Within r2SCAN+rVV10, Pt2 S4 Se2 Zr1 (space group #8) is found to have an average distance between Pt and its 6 nearest neighbours of 2.453 angstrom.

Within r²SCAN, Ag2 Au3 La2 Pd4 Pt1 (space group #6) is found to have an average distance between Pt and its 6 nearest neighbours of 2.722 angstrom and an average distance between Au and its 6 nearest neighbours of 2.729 angstrom.